DFT results

## Ge2SnSiO8 (Pm), (001) plane strained biaxially by +0.5%
PET-OMat-S+D3(BJ) (machine-learned potential) results
strain energy: 0.565 meV per atom
mean biaxial stress (tension positive): 1.887 GPa

## LiBiTi2O6 (P4/mmm)
HSE03 results
calculated band gap Eg: 3.25 eV

## beta-Ge3N4 (P63/m), -1.2% biaxial strain in the (0001) plane
HSE06@PBE results
calculated band gap Eg: 3.65 eV

## TaVSe5 (I4mm), P = 1.5 GPa
DFT-PBEsol results
relative volume variation: -3.206 %